Compound & Symmetry & System & Method & Remark & Result \\
\hline
AuZnGe & F-43m & - & r2SCAN+SOC & - & average DOS within approximately ±0.2 eV of the Fermi level 0.278 states/eV per atom; Fermi-surface average of v$_{F}$ 10.66 10⁵ m/s \\
Sn$_{2}$MnTe$_{4}$ & No. 12 & - & SevenNet-l3i5 (machine-learned potential) & doubtful: it relaxed to a cell whose proportions differ from the given one's by over 8% & volume per atom 30.8 Å³/atom \\
ZrTi$_{3}$Nb$_{3}$ & No. 11 & - & r2SCAN & - & volume per atom 18.4 Å³/atom \\
V5Al & Cmmm & (100) surface, 6.4 Å film & r2SCAN & - & average DOS within approximately ±0.2 eV of the Fermi level 1.193 states/eV per atom \\